DFT results

surface reaction Ru(acac)3(ads) → Ru(acac)2(ads) + acac(ads) on Ru(10-15) at an initial O coverage of 5.9 nm⁻², 1.69 nm² cell, acac: acetylacetonate | harmonic transition-state theory on RPBE//rev-vdW-DF2 (remark: the layer rearranges into a higher form than its reference, and a lower one may exist; the search may have missed a lower arrangement of the layer; may be too fast, as any rise to the separated fragments isn't counted; the reactant is unbound in this method, so this means little) | lg(k_fwd/s⁻¹) at 200 °C: 8.1 | lg(k_fwd/s⁻¹) at 300 °C: 9.0 | lg(k_fwd/s⁻¹) at 400 °C: 9.7